Ta2CB (space group P-3m1), on the lattice of Ta2CN
functional: HSE
density of states within about 0.2 eV of the Fermi level: 0.496 states/eV per atom

Al2BaSe4 (space group Cccm), on the lattice of BaAl2S4
functional: HSE
computed smallest direct gap: 3.853 eV

Ge3Se5O (space group P1)
functional: HSE
volume: 25.7 Å³ per atom

ordered Sc0.5In0.5N (space group P3m1)
functional: PET-OMat-S (machine-learned potential)
volume: 15.3 Å³ per atom

BiAgCd (space group P63mc)
functional: SCAN
remark: doubtful: it includes the strain energy of another functional's geometry
formation energy: 0.09 eV per atom

NiIrW2 (space group Pmm2), +3% uniaxial strain along [100]
functional: HSE12s
computed band gap: 0.00 eV

CuAuCa2 (space group Fm-3m)
functional: GGA-PBEsol
lowest optical phonon at the zone centre (negative if imaginary): 59.47 cm⁻¹
electron-phonon coupling constant λ: 0.398
electrons' mean free path at 300 K: 7.716 nm

Ga2Li2ScCa (space group P-3m1), +1.5% biaxial strain in the (0001) plane
functional: PET-OMat-S (machine-learned potential)
lowest optical phonon at the zone centre (negative if imaginary): 80.41 cm⁻¹

CdPb6STe6 (space group R3m)
functional: HISS+SOC
remark: doubtful: this method may have relaxed the cell to another structure than the given one
volume: 32.8 Å³ per atom

InCa2KBr6 (space group R3)
functional: DFT-LDA
remark: doubtful: it includes the strain energy of another functional's geometry
formation energy: -1.95 eV per atom

Ga6P2As3Sb (space group P-4m2)
functional: r²SCAN
lowest optical phonon at the zone centre (negative if imaginary): 50.80 cm⁻¹

Ba2CuO2F (space group R-3m), -1% biaxial strain in the (0001) plane
functional: GGA-PBEsol
remark: without LO-TO splitting
highest zone-center phonon: 646 cm⁻¹

ordered Hf0.5Zr0.5O2 (space group I-4m2)
functional: r²SCAN
lattice constant a: 3.996 Å
lattice constant c: 10.60 Å
density: 6.550 g/cm³
mean distance to the nearest neighbour: 2.062 Å
shortest distance from Hf to its first shell of neighbours: 2.057 Å

Ca3CdO4 (space group Pmmm), -1% biaxial strain in the (001) plane
functional: GGA-PBEsol
lowest optical phonon at the zone centre (negative if imaginary): 106.2 cm⁻¹
mean electronic relative permittivity: 4.356
long-wavelength refractive index (mean over directions): 2.087

stannite-type copper manganese tin sulfide
functional: AM05
volume: 19.9 Å³ per atom

Tl2Pb2S3 (space group C2/m), +1% biaxial strain in the (001) plane
functional: rVV10
computed smallest direct gap: 0.837 eV

Rh (space group P63/mmc), -2% biaxial strain in the (0001) plane
functional: GGA-PBEsol
phonon-limited resistivity at 300 K: 6.2 μΩ cm
experiment: unstrained Rh (fcc, Fm-3m): resistivity = 4.51 μΩ cm (293 K)

HfTiGa2 (space group P4/mmm)
functional: r2SCAN+rVV10
density of states within about 0.2 eV of the Fermi level: 0.573 states/eV per atom
mean Fermi velocity: 5.480 10⁵ m/s

Ca4O3F2 (space group C2/m)
functional: HSE06+BSE
binding energy of the lowest direct exciton: 0.686 eV
energy of the lowest bright exciton: 4.959 eV
refractive index at 589 nm with excitons: 1.779

InScS3 (space group P21/m), +1.5% uniaxial strain along [010], other dimensions held
functional: DD-RSH-CAM
computed smallest direct gap: 3.441 eV

Cd3Pb2STe4 (space group R3m)
functional: DSH
computed smallest direct gap: 2.258 eV

Lu4S4TeSe (space group C2/m)
functional: GGA-PBEsol
remark: without LO-TO splitting
highest zone-center phonon: 330 cm⁻¹

InTi2C MAX phase, +3.6% biaxial strain in the (10-10) plane
functional: GGA-PBEsol
volume: 15.5 Å³ per atom

Al2AgNaS4 (space group I-4), -2% biaxial strain in the (001) plane
functional: HSE
volume: 21.9 Å³ per atom

ordered MgSe0.5Te0.5 (space group I-42d), at 6 GPa
functional: HSE
computed smallest direct gap: 3.565 eV

SiAsH (space group R3m)
functional: PET-OMAD-S+D3(BJ) (machine-learned potential)
remark: doubtful: it relaxed to a cell whose proportions differ from the given one's by over 8%
volume: 17.1 Å³ per atom

GaSbS2 (space group P2/c)
functional: r²SCAN
volume: 21.8 Å³ per atom

K2Fr2OBr2 (space group I4/mmm), on the lattice of Fr2K2OI2
functional: r2SCAN+D3(BJ)-ATM
static dielectric constant: 7.9

Ti2BC (space group Amm2)
functional: BLYP
density of states within about 0.4 eV of the Fermi level: 0.415 states/eV per atom

MoFe2ScN (space group P4/mmm)
functional: SevenNet-l3i5 (machine-learned potential)
remark: not the ground state
elastic constant C44: 30.89 GPa
Poisson's ratio (Hill average): 0.378
longitudinal speed of sound in a polycrystal: 5.730 km/s
transverse speed of sound in a polycrystal: 2.537 km/s
elastic Debye temperature: 368.9 K

Ti2GeO6 (space group P-31m)
functional: HSE
computed band gap: 2.84 eV

Co2RuV (space group P4/mmm)
functional: BEEF-vdW
density of states within about 0.2 eV of the Fermi level: 1.059 states/eV per atom
mean Fermi velocity: 3.118 10⁵ m/s
shear modulus (Hill average): 132.9 GPa
Young's modulus (Hill average): 338.1 GPa
elastic constant C11: 351.0 GPa
elastic constant C12: 213.2 GPa